| Formula | Symmetry | Functional | Mean atomic volume [A^3/atom] |
|---|---|---|---|
| SrN2 | C2/c | HSE06 | 15.4 |
| orthorhombic ZrHfB2 | No. 38 | PBEsol | 12.9 |